First-principles data

## amorphous MoO3 with 4.1 OH per nm² (a model of molybdenum's native oxide), reaction Hf(OtBu)4 → HfC16H36O4(H)* (in which the surface's O-H bond parts, with what it took from the surface in brackets; Hf(OtBu)4 = tetrakis(tert-butoxo)hafnium), 1.46 nm² cell, gas at 10 Pa
transition-state theory on rev-vdW-DF2//r²SCAN+rVV10 results
remark: this method missed its lab check on sticking probabilities; no saddle was found; one patch of a glass that a learned potential made; the product can fall back, so it assumes a further step that takes 1 s
log10 of the net rate per site in s⁻¹, ignoring competing reactions (150 °C): 3.9
log10 of the net rate per site in s⁻¹, ignoring competing reactions (250 °C): 0.2
log10 of the net rate per site in s⁻¹, ignoring competing reactions (350 °C): -2.6
log10 of the net rate per site in s⁻¹, ignoring competing reactions (450 °C): -4.7

## clean (110) facet of W, reaction MoO2(acac)2 → MoO(acac)2* + O* (MoO2(acac)2 = bis(acetylacetonato)dioxomolybdenum), cell footprint 1.48 nm², gas pressure set to 10 Pa
transition-state theory on optB88-vdW//r²SCAN+rVV10 results
remark: r2SCAN+rVV10 missed its lab check on sticking probabilities; a higher saddle may lie on the way; a structure isn't fully relaxed; other bonds change too; the adsorbed molecule has a nearly broken bond; the saddle may be that of another motion; with estimated vibrations
log10 of the net rate per site in s⁻¹, ignoring competing reactions (150 °C): 4.2
log10 of the net rate per site in s⁻¹, ignoring competing reactions (250 °C): 4.1
log10 of the net rate per site in s⁻¹, ignoring competing reactions (350 °C): 4.1
log10 of the net rate per site in s⁻¹, ignoring competing reactions (450 °C): 3.9

## amorphous SiO2 with 4.1 OH per nm², reaction O-H* + Ru(tmm)(CO)3 → O-Ru(CO)3(tmm·H)* (Ru(tmm)(CO)3 = tricarbonyl(trimethylenemethane)ruthenium) at a full inhibitor layer of pivalic acid (bound by tBuCOOH + OH* → C5H9O2* + H2O; 2.8 per nm²), less one molecule per cell,, 1.45 nm² cell, gas at 10 Pa
transition-state theory on rev-vdW-DF2//r²SCAN+rVV10 results
remark: not checked against measurements; an unconfirmed saddle; one patch of a glass that a learned potential made; the product can fall back, so it assumes a further step that takes 1 s; the slab has a lower form; with estimated vibrations
log10 of the net rate per site in s⁻¹, ignoring competing reactions (150 °C): -12.5
log10 of the net rate per site in s⁻¹, ignoring competing reactions (250 °C): -12.1
log10 of the net rate per site in s⁻¹, ignoring competing reactions (350 °C): -12.5

## non-crystalline Si3N4 with 4.3 surface NH2 and 4.3 surface NH per square nanometer, reaction RuCpEt(CO)2 → Ru(C5H5)Et(CO)* + CO (RuCpEt(CO)2 = dicarbonyl(cyclopentadienyl)(ethyl)ruthenium) at a full inhibitor layer of acetic acid (bound by AcOH + NH2* → C2H3O2* + NH3; 4.3 per nm²), less one molecule per cell,, cell footprint 1.16 nm², gas pressure set to 10 Pa
transition-state theory on optB88-vdW//r²SCAN+rVV10 results
remark: not checked against measurements; an unconfirmed saddle; its edge-sharing tetrahedra may be unusually reactive; one patch of a glass that a learned potential made; the separated products may be too high; the slab has a lower form; with estimated vibrations
log10 of the net rate per site in s⁻¹, ignoring competing reactions (150 °C): -16.3
log10 of the net rate per site in s⁻¹, ignoring competing reactions (250 °C): -13.3
log10 of the net rate per site in s⁻¹, ignoring competing reactions (350 °C): -11.2

## clean (0001) facet of Ru, reaction Ru(EtCp)2 → C14H17Ru* + H* (by C-H scission; Ru(EtCp)2 = bis(ethylcyclopentadienyl)ruthenium), cell footprint 1.01 nm², gas pressure set to 10 Pa
transition-state theory on r²SCAN+rVV10 results
remark: this method missed its lab check on sticking probabilities; a higher saddle may lie on the way; assumes that the H is carried off; crowded by its periodic images; the adsorbed molecule has a nearly broken bond
log10 of the net rate per site in s⁻¹, ignoring competing reactions (150 °C): 4.2
log10 of the net rate per site in s⁻¹, ignoring competing reactions (250 °C): 4.1
log10 of the net rate per site in s⁻¹, ignoring competing reactions (350 °C): 4.1
log10 of the net rate per site in s⁻¹, ignoring competing reactions (450 °C): 4.1

## TiN(100) (clean surface), reaction Zr(NMe2)4 → Zr(NMe2)3* + NMe2* (Zr(NMe2)4 = tetrakis(dimethylamido)zirconium), cell footprint 1.16 nm², gas pressure set to 10 Pa
transition-state theory on rev-vdW-DF2//r²SCAN+rVV10 results
remark: this method missed its lab check on sticking probabilities; crowded by its periodic images; the product can fall back, so it assumes a further step that takes 1 s; with estimated vibrations
log10 of the net rate per site in s⁻¹, ignoring competing reactions (150 °C): -7.8
log10 of the net rate per site in s⁻¹, ignoring competing reactions (250 °C): -6.6
log10 of the net rate per site in s⁻¹, ignoring competing reactions (350 °C): -5.8
log10 of the net rate per site in s⁻¹, ignoring competing reactions (450 °C): -7.1

## clean (110) facet of Mo, reaction Ru(tmm)(CO)3 → Ru(tmm)(CO)2* + CO* (Ru(tmm)(CO)3 = tricarbonyl(trimethylenemethane)ruthenium) at a full inhibitor layer of (dimethylamino)trimethylsilane (bound by SiMe3(NMe2) → SiC5H14N* + ½ H2; 2.0 per nm²), less one molecule per cell,, cell footprint 1.54 nm², gas pressure set to 10 Pa
transition-state theory on r²SCAN+rVV10 results
remark: not checked against measurements; from a constrained structure, not a true saddle; the product can fall back, so it assumes a further step that takes 1 s; with estimated vibrations
log10 of the net rate per site in s⁻¹, ignoring competing reactions (150 °C): -6.4
log10 of the net rate per site in s⁻¹, ignoring competing reactions (250 °C): -5.1
log10 of the net rate per site in s⁻¹, ignoring competing reactions (350 °C): -4.2

## amorphous Al2O3 with 7.2 OH per 100 Å² of surface, reaction O-H* + MoCl5 → O-MoCl4* + HCl at a full inhibitor layer of 1,2,4-triazole (bound by triazole + OH* → C2H2N3* + H2O; 2.7 per nm²), cell footprint 1.11 nm², gas pressure set to 10 Pa
transition-state theory on optB88-vdW//r²SCAN+rVV10 results
remark: not checked against measurements; one patch of a glass that a learned potential made; the slab has a lower form; with estimated vibrations
log10 of the net rate per site in s⁻¹, ignoring competing reactions (250 °C): 1.1
log10 of the net rate per site in s⁻¹, ignoring competing reactions (400 °C): 3.0
log10 of the net rate per site in s⁻¹, ignoring competing reactions (550 °C): 2.5

## bare Cu(111), reaction Hf(OtBu)4 → C16H35HfO4* + H* (by C-H scission; Hf(OtBu)4 = tetrakis(tert-butoxo)hafnium) at a full inhibitor layer of aniline (bound by aniline → C6H6N* + ½ H2; 5.4 per nm²), 1.48 nm² cell, gas at 10 Pa
transition-state theory on optB88-vdW//r²SCAN+rVV10 results
remark: not checked against measurements; a surface atom is drawn up, over an unknown barrier; from a constrained structure, not a true saddle; the final products' energy is unknown; with estimated vibrations
log10 of the net rate per site in s⁻¹, ignoring competing reactions (150 °C): -32.2
log10 of the net rate per site in s⁻¹, ignoring competing reactions (250 °C): -27.1
log10 of the net rate per site in s⁻¹, ignoring competing reactions (350 °C): -23.6

## amorphous HfO2 with 6.7 OH per 100 Å² of surface, reaction [C2H2N3]* + Hf(NMe2)4 → NMe2* + [C2H2N3]Hf(NMe2)3* (Hf(NMe2)4 = tetrakis(dimethylamido)hafnium) at a full inhibitor layer of 1,2,4-triazole (bound by triazole + OH* → C2H2N3* + H2O; 4.2 per nm²), cell footprint 1.19 nm², gas pressure set to 10 Pa
transition-state theory on rev-vdW-DF2//r²SCAN+rVV10 results
remark: not checked against measurements; an unconfirmed saddle; one patch of a glass that a learned potential made; the product can fall back, so it assumes a further step that takes 1 s; with estimated vibrations
log10 of the net rate per site in s⁻¹, ignoring competing reactions (150 °C): -13.0
log10 of the net rate per site in s⁻¹, ignoring competing reactions (250 °C): -14.5
log10 of the net rate per site in s⁻¹, ignoring competing reactions (350 °C): -15.5

## amorphous Ta2O5 with 4.7 OH per 100 Å² of surface, reaction MoCl5 → MoCl4* + Cl* at a full inhibitor layer of (dimethylamino)trimethylsilane (bound by SiMe3(NMe2) + H* → SiC3H9* + C2H7N; 3.9 per nm²), less one molecule per cell,, cell footprint 1.27 nm², gas pressure set to 10 Pa
transition-state theory on r²SCAN+rVV10 results
remark: not checked against measurements; a higher saddle may lie on the way; a product has no bond to the surface, and might desorb; an unconfirmed saddle; one patch of a glass that a learned potential made; the product can fall back, so it assumes a further step that takes 1 s; the slab has a lower form; with estimated vibrations
log10 of the net rate per site in s⁻¹, ignoring competing reactions (250 °C): -3.3
log10 of the net rate per site in s⁻¹, ignoring competing reactions (400 °C): -5.4
log10 of the net rate per site in s⁻¹, ignoring competing reactions (550 °C): -6.8

## amorphous Si2N2O slab bearing NH2 (1.7 nm⁻²), OH (3.4 nm⁻²) and NH (3.4 nm⁻²), reaction N-H* + PH3 → N-PH2* + H2, cell footprint 1.18 nm², gas pressure set to 10 Pa
transition-state theory on optB88-vdW//r²SCAN+rVV10 results
remark: r2SCAN+rVV10 missed its lab check on sticking probabilities; its edge-sharing tetrahedra may be unusually reactive; one patch of a glass that a learned potential made; the slab has a lower form
log10 of the net rate per site in s⁻¹, ignoring competing reactions (150 °C): -22.4
log10 of the net rate per site in s⁻¹, ignoring competing reactions (250 °C): -18.2
log10 of the net rate per site in s⁻¹, ignoring competing reactions (350 °C): -15.2
log10 of the net rate per site in s⁻¹, ignoring competing reactions (450 °C): -13.1

## amorphous TiO2 with 4.1 OH per 100 Å² of surface, reaction O-[C4H12NSi]* + HfCl4 → O-HfCl3* + [C4H12NSi]Cl* at a full inhibitor layer of bis(dimethylamino)dimethylsilane (bound by SiMe2(NMe2)2 + H* → SiC4H12N* + C2H7N; 2.0 per nm²), less one molecule per cell,, cell footprint 1.46 nm², gas pressure set to 10 Pa
transition-state theory on rev-vdW-DF2//r²SCAN+rVV10 results
remark: not checked against measurements; a higher saddle may lie on the way; one patch of a glass that a learned potential made; the product can fall back, so it assumes a further step that takes 1 s; with estimated vibrations
log10 of the net rate per site in s⁻¹, ignoring competing reactions (150 °C): -11.3
log10 of the net rate per site in s⁻¹, ignoring competing reactions (250 °C): -9.2
log10 of the net rate per site in s⁻¹, ignoring competing reactions (350 °C): -9.1

## Si(100)-(2×1):H with one H per dimer atom, reaction Ru(C6H6)(chd) → Ru(C6H6)* + chd (Ru(C6H6)(chd) = (benzene)(1,3-cyclohexadiene)ruthenium), cell footprint 1.18 nm², gas pressure set to 10 Pa
transition-state theory on HSE06-D3(BJ)//r²SCAN+rVV10 results
remark: r2SCAN+rVV10 missed its lab check on sticking probabilities; a lower path may exist; from a constrained structure, not a true saddle; the adsorbed product is no minimum; the products lie above the transition state; with estimated vibrations
log10 of the net rate per site in s⁻¹, ignoring competing reactions (150 °C): -12.1
log10 of the net rate per site in s⁻¹, ignoring competing reactions (250 °C): -9.9
log10 of the net rate per site in s⁻¹, ignoring competing reactions (350 °C): -8.4
log10 of the net rate per site in s⁻¹, ignoring competing reactions (450 °C): -7.3